pristine Cu(111), ordered monolayer of the thiol C6H6S (R-SH → RS* + ½ H2, R = phenyl), molecular coverage 4.55 nm⁻², 2 per periodic cell by BEEF-vdW on rev-vdW-DF2 geometries (remark: not checked against measurements) => surface work function prior to functionalisation 4.99 eV
bare Ag(111), ordered monolayer of the phosphonic acid C18H39O3P (R-PO(OH)2 → RPO3H* + ½ H2, R = octadecyl), 3.97 molecules per nm², 2 per cell by optB88-vdW on rev-vdW-DF2 geometries (remark: not checked against measurements; noisy by about 0.05 eV) => surface work function prior to functionalisation 4.80 eV
pristine Au(111), ordered monolayer of the thiol C11H25NS (R-SH → RS* + ½ H2, R = 11-aminoundecyl), molecular coverage 3.92 nm⁻², 2 per periodic cell by rev-vdW-DF2 (remark: not checked against measurements; without the herringbone reconstruction) => surface work function prior to functionalisation 5.49 eV
pristine W(110), ordered monolayer of the phosphonic acid C12H24F3O3P (R-PO(OH)2 → RPO3H* + ½ H2, R = 12,12,12-trifluorododecyl), molecular coverage 4.04 nm⁻², 2 per periodic cell by optB88-vdW on rev-vdW-DF2 geometries (remark: not checked against measurements; noisy by about 0.05 eV) => surface work function prior to functionalisation 5.07 eV
bare Co(0001), ordered monolayer of the alcohol C4H10O (R-OH → RO* + ½ H2, R = butyl), 3.81 molecules per nm², 1 per cell by optB88-vdW on rev-vdW-DF2 geometries (remark: not checked against measurements; noisy by about 0.05 eV) => surface work function prior to functionalisation 5.23 eV
pristine Mo(110), ordered monolayer of the alcohol C12H26O (R-OH → RO* + ½ H2, R = dodecyl), molecular coverage 4.77 nm⁻², 1 per periodic cell by optB88-vdW on rev-vdW-DF2 geometries (remark: not checked against measurements; noisy by about 0.05 eV) => surface work function prior to functionalisation 4.85 eV
pristine Ta(110), ordered monolayer of the phosphonic acid C12H27O3P (R-PO(OH)2 → RPO3H* + ½ H2, R = dodecyl), molecular coverage 3.72 nm⁻², 2 per periodic cell by optB88-vdW on rev-vdW-DF2 geometries (remark: not checked against measurements; noisy by about 0.05 eV) => surface work function prior to functionalisation 4.98 eV
bare Ir(111), ordered monolayer of the carboxylic acid C19H38O2 (R-COOH → RCOO* + ½ H2, R = octadecyl), 4.49 molecules per nm², 2 per cell by rev-vdW-DF2 (remark: not checked against measurements) => surface work function prior to functionalisation 5.79 eV